We ran MACE-MPA-0 (machine-learned potential) on L12 Fe3Ga (Pm-3m) (+1% uniaxial strain along [110]) and found that its E_strain is 0.377 meV/atom and its σ (uniaxial, tension positive) is 0.946 GPa.